First-principles data

At the PBEsol on rescaled r2SCAN geometries level, a free-standing 5.1 nm thick (0001) film of Ti (P6$_{3}$/mmc, #194) (22-layer slab at 300 K, current in the [1$\bar{1}$00] direction) (remark: not checked against measurements; functionals differ widely on its moments) shows a ballistic conductance per unit width G/W of 44.1 G₀/nm, a Sharvin conductance per unit area of 0.678 ×10¹⁵ S/m², a ballistic conductance per area normalized to the bulk value of 1.07, a conductivity ratio σ/σ$_{bulk}$ assuming equal, constant relaxation times of 0.939 and a relative contribution of the higher-conductance spin channel to the ballistic conductance of 50 %.